First-principles data

formula & system & functional & total magnetic moment per atom [μ_B/atom] \\
\hline
CoFe & (110) film, about 8 Å thick & r2SCAN meta-GGA & 2.37 \\